DFT results

When LaH₆P₃O₆ (P1̄) is calculated with r²SCAN, the atomic volume is 12.2 A^3/atom.
When GaIn₂Ag₃ (Cmcm) is calculated with r²SCAN, the size of the Ga NMR quadrupolar coupling CQ is 27.7 MHz and the highest ν_NQR(Ga) is 14.1 MHz.
When BaCu2O3 (Cmmm) is calculated with HSE, the computed minimum vertical gap between the valence and conduction bands is 3.41 eV.
We ran r²SCAN on NiCoGe (P6₃/mmc) and found that its atomic volume is 11.6 A^3/atom.